Nb6BiSb (Pm-3) / PET-MAD-S 1.6 (machine-learned potential) / energy of mixing from Nb3Bi and Nb3Sb in the Pm-3n structure: -0.360 meV/atom